Computed values

Task: estimate the r2SCAN meta-GGA result for In4GaAs5 in Imm2 (-1% [100] uniaxial strain).
Answer: E(ε) − E(0) 0.720 meV atom⁻¹ and uniaxial stress (+ tensile, − compressive) -0.851 GPa

Task: estimate the r2SCAN+D3(BJ)-ATM result for platinum pernitride in Pa-3 (biaxially strained by +2.4% in the (001) plane).
Answer: E(ε) − E(0) 26.05 meV atom⁻¹ and direction-averaged in-plane stress σip (positive for tension) 17.51 GPa

Q: What does mBEEF give for BeZnS2 in P-4m2 (+1.5% [001] uniaxial strain)?
A: The E(ε) − E(0) is 1.038 meV atom⁻¹ and the uniaxial stress (+ tensile, − compressive) is 1.203 GPa.

Q: What does DFT-LDA give for YPdP in P63/mmc (biaxially strained by +3% in the (0001) plane)?
A: The E(ε) − E(0) is 26.23 meV atom⁻¹ and the direction-averaged in-plane stress σip (positive for tension) is 7.840 GPa.

Task: estimate the r2SCAN meta-GGA result for orthorhombic yttrium orthoaluminate (biaxially strained by -2.4% in the (001) plane).
Answer: E(ε) − E(0) 14.49 meV atom⁻¹ and direction-averaged in-plane stress σip (positive for tension) -9.829 GPa

Task: estimate the r2SCAN meta-GGA result for Ag3NbS2TeSe in Cm (biaxially strained by -2% in the (001) plane).
Answer: E(ε) − E(0) 4.418 meV atom⁻¹ and direction-averaged in-plane stress σip (positive for tension) -1.259 GPa

Task: estimate the DFT (PBEsol) result for orthorhombic cesium lead tribromide (+1.6% axial strain along [001] at fixed cross-section).
Answer: E(ε) − E(0) 0.648 meV atom⁻¹ and uniaxial stress (+ tensile, − compressive) 0.343 GPa

Q: What does GFN1-xTB (tight binding) give for GaAlP2 in R3m (+1.5% biaxial strain in the (0001) plane, other dimensions held)?
A: The E(ε) − E(0) is 5.104 meV atom⁻¹ and the direction-averaged in-plane stress σip (positive for tension) is 2.397 GPa.

Task: estimate the r2SCAN meta-GGA result for LaYV2O8 in I-4 (biaxially strained by -2% in the (100) plane).
Answer: E(ε) − E(0) 6.224 meV atom⁻¹ and direction-averaged in-plane stress σip (positive for tension) -4.006 GPa

Task: estimate the rVV10 result for GaCl in Cmcm (+1.6% uniaxial strain along [001], other dimensions held).
Answer: E(ε) − E(0) 1.269 meV atom⁻¹ and uniaxial stress (+ tensile, − compressive) 0.929 GPa

Q: What does GFN1-xTB (tight binding) give for zinc-blende SiGe in F-43m (+1.5% [110] uniaxial strain)?
A: The E(ε) − E(0) is 1.583 meV atom⁻¹ and the uniaxial stress (+ tensile, − compressive) is 1.520 GPa.

Q: What does SCAN+rVV10 give for GaAl2N3 in P63mc (+1% biaxial strain in the (0001) plane)?
A: The E(ε) − E(0) is 3.041 meV atom⁻¹ and the direction-averaged in-plane stress σip (positive for tension) is 4.609 GPa.

Q: What does PET-OMat-S (machine-learned potential) give for CaIr2SiGe in I4mm (biaxially strained by +1% in the (100) plane)?
A: The E(ε) − E(0) is 2.400 meV atom⁻¹ and the direction-averaged in-plane stress σip (positive for tension) is 2.167 GPa.

Q: What does PET-OMat-S (machine-learned potential) give for NaCl-type cadmium sulphide ((001) biaxial strain, ε∥ = +2%, ε⊥ = 0)?
A: The E(ε) − E(0) is 7.766 meV atom⁻¹ and the direction-averaged in-plane stress σip (positive for tension) is 2.892 GPa.

Task: estimate the DFT (PBEsol) result for RbCa2Cl5 in Immm (+3.6% shear strain between [010] and [100]).
Answer: E(ε) − E(0) 0.814 meV atom⁻¹ and shearing stress (τ) 0.277 GPa

Q: What does HSE06 hybrid DFT give for In4Al2PSb5 in P3m1 (+1.5% biaxial strain in the (0001) plane)?
A: The E(ε) − E(0) is 4.570 meV atom⁻¹ and the direction-averaged in-plane stress σip (positive for tension) is 1.523 GPa.